Simulation summary

| crystal | symmetry | method | remark | formation energy [eV/atom] | lab value |
|---|---|---|---|---|---|
| tetragonal NaBiF2I2 | P4mm, no. 99 | SevenNet-l3i5 (machine-learned potential) | doubtful: it relaxed to a cell whose proportions differ from the given one's by over 8% | -1.62 | - |
| monoclinic PtPdNi2Ge4 | Pm, no. 6 | rSCAN | doubtful: it includes the strain energy of another functional's geometry | -0.35 | - |
| monoclinic Ga3Al3As3Bi2Sb | Cm, no. 8 | MACE-MPA-0 (machine-learned potential) | - | -0.18 | - |
| tetragonal zinc(II) oxide | P4_2/mnm, no. 136 | DFT (LDA) | - | -1.61 | ZnO (zincite, P63mc): formation enthalpy = -348.28 kJ/mol (298 K) |
| hexagonal Be2LuN2Cl | P-6m2, no. 187 | MS2 | - | -1.09 | - |
| monoclinic Hf5Nb3N8 | P2/m, no. 10 | DFT-PBE | - | -1.50 | - |
| TiWS3Se | P3m1 | rev-vdW-DF2 | - | -1.04 | - |
| monoclinic Zr2Ti2Pt3Si5 | C2, no. 5 | PET-OMat-S (machine-learned potential) | - | -0.58 | - |
| trigonal GaBNP | P3m1, no. 156 | r2SCAN+rVV10 | - | -0.36 | - |
| rhombohedral BaHfCCl | R3m, no. 160 | DFT-PBE | - | -0.83 | - |
| hexagonal BaInBi | P6_3/mmc, no. 194 | DFT-PBEsol | - | -0.54 | - |
| monoclinic Co2GeSi | P2_1/m, no. 11 | SevenNet-0 (machine-learned potential) | - | -0.40 | - |
| Sc2GaAlN4 | Cm | WC | doubtful: it includes the strain energy of another functional's geometry | -1.33 | - |
| monoclinic BaEuNi4P4 | C2/m, no. 12 | PET-OMat-S (machine-learned potential) | - | -0.80 | - |
| hexagonal SrAg5 | P6/mmm, no. 191 | MACE-MPA-0 (machine-learned potential) | - | -0.20 | - |
| BaSr2TiCrO8 | R3m | DFT-PBE | doubtful: it includes the strain energy of another functional's geometry | -2.68 | - |
| tetragonal HfVO4 | I-4m2, no. 119 | DFT-PBEsol | - | -2.85 | - |
| rhombohedral Ni2Cu3Al2 | R3m, no. 160 | DFT-PBEsol | - | -0.12 | - |
| monoclinic Gd3OSF5 | Pm, no. 6 | PBE+U | - | -4.01 | - |
| monoclinic TlPbCr2F9 | C2/c, no. 15 | PBE+U | - | -2.81 | - |
| LaYTa2O8 | P2 | vdW-DF-cx | doubtful: it includes the strain energy of another functional's geometry | -3.45 | - |
| monoclinic Cs3CrGe2O7 | C2/c, no. 15 | PBE+U | - | -2.10 | - |
| rhombohedral ScIn2AlO6 | R3, no. 146 | DFT-PBEsol | doubtful: it includes the strain energy of another functional's geometry | -2.44 | - |
| monoclinic Pt2PAsSe6 | Cm, no. 8 | TPSS | doubtful: it includes the strain energy of another functional's geometry | -0.09 | - |
| trigonal Ag4ClI3 | P3m1, no. 156 | PBEsol+D3(BJ) | doubtful: it includes the strain energy of another functional's geometry | -0.37 | - |
| α-sodium hydroxide | Cmcm, no. 63 | DFT-PBEsol | - | -1.36 | formation enthalpy = -425 kJ/mol (rhombic, 298 K) |
| SnMoS4 | Cm | PET-MAD-S 1.6 (machine-learned potential) | doubtful: it includes the strain energy of another functional's geometry | -0.41 | - |
| AlB2-type yttrium diboride | P6/mmm, no. 191 | DFT-PBEsol | - | -0.63 | - |
| trigonal Ga8Te2Se3S3 | P3m1, no. 156 | DFT-PBE | doubtful: it includes the strain energy of another functional's geometry | -0.50 | - |
| rhombohedral GaIn | R-3m, no. 166 | PET-OMAD-S (machine-learned potential) | doubtful: it relaxed to a cell whose proportions differ from the given one's by over 8% | 0.07 | - |
| orthorhombic Sn3Ge2C | Imm2, no. 44 | revTPSS | doubtful: it includes the strain energy of another functional's geometry | 0.33 | - |
| orthorhombic SnGeSi2O8 | Cmm2, no. 35 | MACE-MPA-0 (machine-learned potential) | - | -2.21 | - |